DFT results

When Rb₂CaCdP₂ (Ibam) is calculated with r2SCAN+rVV10, the VB1–VB2 splitting is 0.18 eV.
We ran r2SCAN on Fe₂NiP (I4̄) and found that its Ni local moment is 0.27 μ_B and its P local moment is -0.06 μ_B.
When SrTaO2N (Pc) is calculated with r2SCAN shifted to the HSE06 gap, the calculated optical absorption onset relative to Eg is 0.27 eV, the absorption threshold for vertical transitions at α = 10 μm⁻¹ is 3.15 eV, the direct contribution to the absorption coefficient at 589 nm is 0.00 per μm and the photovoltaic efficiency limit of a 0.5 μm film from direct optical transitions is 5.9 %.
When SrAu₂Ga₂ (I4/mmm) is calculated with r2SCAN, the calculated band gap with SOC is 0.00 eV.
When BaIr₂B₂ (Fddd) is calculated with r2SCAN, the ratio of absorption cross-section to particle volume for a small sphere suspended in water at wavelengths of 400 to 700 nm is 11 μm²/μm³ and the ratio of absorption cross-section to particle volume for a small sphere suspended in water at wavelengths of 700 to 1350 nm is 6.2 μm²/μm³.
We ran r2SCAN+rVV10 on C9H6N2O2S (P-1) and found that its effective mass of electrons is 3.20 m0.
When C25H25BrO5 (P1) is calculated with r2SCAN with spin–orbit coupling, the spin-splitting energy ΔE (VB) is 3 meV and the energy separation of the spin-split conduction bands is 0.00 meV.
When Ba2ZrTe2S2 (I4/mmm) is calculated with r2SCAN+rVV10 shifted to the HSE06 gap, the ordinary refractive index at 589 nm is 3.58 and the index of refraction for c-polarized light (589 nm) is 3.31.
We ran r2SCAN+rVV10 on Rb₂Y₂NpSe₆ (C2/m) and found that its total magnetic moment per atom is 0.00 μ_B/atom.
When Cu₂AuGa (Pmmn) is calculated with r2SCAN, the imaginary dielectric function ε2 (interband only) at 3 eV is 11 and the imaginary dielectric function ε2 (interband only) at 5 eV is 5.9.
We ran r2SCAN on ZrPdPt₂ (P4/mmm) and found that its NN Pd–Pt separation is 2.83 Å and its NN Zr–Pt separation is 2.83 Å.
When Ca₂GaBiP (P2₁/m) is calculated with r2SCAN+rVV10 (remark: elastically unstable), the mass per unit volume is 4.72 g/cm3.